Crystal & Space group & Method & Bulk modulus [GPa] \\
\hline
Ba2GaNi & #160 & DFT-PBEsol & 17 \\